With r2SCAN+rVV10, we obtain for BeSc6Br10 (space group #2) a conduction-band effective mass of 1.90 m0. With DFT-r2SCAN, we obtain for La2Rh4Sb3 (space group Cmce) a ρλ product along the least favorable axis of 33.2 ×10⁻¹⁶ Ω m². With r2SCAN+rVV10, we obtain for the Mössbauer signal from 121Sb nuclei in Na2NpSbTe4 (space group #10) a Sb isomer shift relative to InSb of -7.16 mm/s, an e²qQ for Sb of -1.66 mm/s, a Sb-site Vzz of 3.80 ×10²¹ V/m² and a (Vxx − Vyy)/Vzz at the Sb site of 0.61. With DFT-r2SCAN, we obtain for FeNi3 (space group #139) an absorptive part of the interband relative permittivity at 0.5 eV of 41, an absorptive part of the interband relative permittivity at 0.75 eV of 25, an absorptive part of the interband relative permittivity at 1 eV of 22, an absorptive part of the interband relative permittivity at 1.25 eV of 29, an absorptive part of the interband relative permittivity at 1.5 eV of 33 and an absorptive part of the interband relative permittivity at 2 eV of 33.